Simulation summary

monoclinic AsS₂ (space group No. 12), -1% uniaxial strain along [010] | DSH | theoretical smallest valence-to-conduction band gap at the same k-point: 2.228 eV
orthorhombic Hf₂Ru₂SiGe₃ (space group No. 38) | r²SCAN | formation energy per atom: -0.43 eV atom⁻¹